Computed values

crystal, space group, case, theory, remark, result
a-Al2O3 (7.2 OH/nm²), -, "HCOOH adsorbed, simulation cell cross-section 1.11 nm²", ωB97M-V//r²SCAN+rVV10, not checked against measurements; includes a surface proton's move; one patch of a glass that a learned potential made; the slab has a lower form, "adsorption energy of the intact molecule, negative when bound -1.23 eV"
"OH-covered Cu2O(100) (5.6 bridging OH per nm²), a model for native Cu oxide", -, "MoCl5 adsorbed on a full inhibitor layer of aniline (bound by aniline + OH* → C6H6N* + H2O; 4.2 per nm²), less one molecule per cell,, simulation cell cross-section 1.43 nm²", r²SCAN+rVV10, "not checked against measurements; the adsorbed precursor is ionized, so this holds only at about one per cell", "adsorption energy of the intact molecule, negative when bound -2.00 eV"
amorphous SiO2 with 4.1 OH per nm², -, "reaction O-H* + MoCl5 → O-MoCl4* + HCl at a full inhibitor layer of HCOOH (bound by HCOOH + OH* → CHO2* + H2O; 4.1 per nm²), less one molecule per cell,, 1.45 nm² cell, gas at 10 Pa", transition-state theory on HSE06-D3(BJ)//r²SCAN+rVV10, not checked against measurements; one patch of a glass that a learned potential made; the slab has a lower form; with estimated vibrations, "log10 of the net rate per site in s⁻¹ at 250 °C, ignoring competing reactions -9.3; log10 of the net rate per site in s⁻¹ at 400 °C, ignoring competing reactions -7.5; log10 of the net rate per site in s⁻¹ at 550 °C, ignoring competing reactions -6.3"
"C at the Mo/α-Al2O3 coincidence phase boundary, (110) plane of Mo against the Al-terminated (0001) plane of α-Al2O3", -, "0.77 nm² of interface per solute atom, surface cell ratio 11:4, relative rotation 7.1°, residual Al2O3 strain 2.4% / -3.9%", r2SCAN, "not checked against measurements; an idealized interface, with no sites tried inside the Al2O3; the cell's two interfaces act on each other across the thin layer", "bulk-to-free-surface segregation energy of an interstitial solute in molybdenum, onto the Mo fracture surface (negative ⇒ segregation favoured) -1.80 eV"
interstitial of Ga within the atomic layer of free-standing single-layer GaTe, -, -, r²SCAN+rVV10 with spin–orbit coupling, such values missed their lab check, trap level E_t − E_v (−1/+1) 1.08 eV; trap depth E_c − E_t (−1/+1) 0.63 eV; (+1/-1) transition level referenced to vacuum -4.33 eV
nickel incorporated at one lattice site of the aluminum plane that terminates the (001) surface of theta-phase CuAl2, -, -, rev-vdW-DF2, this method missed its lab check on pure metals, "substitution energy relative to bulk Al and ferromagnetic bulk Ni -0.05 eV; seg. energy (ref. like site at depth 4.7 Å, negative favors this site) -0.03 eV"
3C-SiC, F-43m, "Ir on Si's site, charge +1, no free-carrier scattering, 1e20 defects/cm³", PBEsol (partly with r²SCAN force constants) + T-matrix and Boltzmann transport, "the same calculation in r2SCAN missed its lab check on dopants that give free carriers; the defect's scattering is probably a little low; from a small supercell, whose images affect the defect strongly", relative lowering of the 300 K lattice thermal conductivity 67 %; thermal resistivity increment ΔW (300 K) 4.1 m K/kW
adsorbed AlCl3 on β-Si3N4(0001) with surface densities of 6.0 nm⁻² OH and 6.0 nm⁻² NH, -, "molecular adsorption, coverage 0.67 nm⁻²", CCSD(T)-corrected RPA+rSE//r²SCAN+rVV10, "not checked against measurements; counts from the monomer, though the vapour can be largely dimers; the surface is metastable, as it has a lower form; a bond of the surface opens", "electronic adsorption energy ΔE_ads, exothermic negative -2.06 eV"
Ti in place of one Si atom 0.5 Å below the Si/Ti-terminated C54-TiSi2(131) surface, -, axes a < b < c, rev-vdW-DF2, this method missed its lab check on pure metals, "reaction energy ΔE for host + Ti(s) → Ti-substituted host + Si(s) -0.09 eV; seg. energy (ref. like site at depth 4.6 Å, negative favors this site) -0.90 eV"
amorphous In-Ga-Zn oxide (In:Ga:Zn = 5:1:6), -, "O atom (bonded to 1 In and 3 Zn at 1.92 to 2.17 Å), defect-free, quenched sample 3", HSE06 on r²SCAN geometries, "such values missed their lab check; a learned potential made the glass; the sign means little, as η is near 1", ¹⁷O C_Q -2.73 MHz
surface reaction CH2CH2OH_ads → CH2CHOH_ads + H_ads on single-crystal Ni(111), -, -, harmonic transition-state theory on RPBE//rev-vdW-DF2, -, "log10(k_f/s⁻¹) at 200 °C 7.7; log10(k_f/s⁻¹) at 300 °C 8.6; log10(k_f/s⁻¹) at 400 °C 9.3; log10 of the site-normalized backward rate constant in s⁻¹ at unit coverages, 300 °C 5.7"
SiO2 on Si(001) under 1.5% biaxial tension, -, "Si atom (bonded to 3 Si at 2.31 to 2.40 Å; 0.0 Å from the defect's centre; 0.7 Å into the Si from the interface) at a Si dangling bond (backed by three Si, a centre of the Pb family) (charge -1; 0.7 Å into the Si from the interface) in a stack", HSE06, one small model of the interface, IAO partial charge on Si in the ground state -0.33 e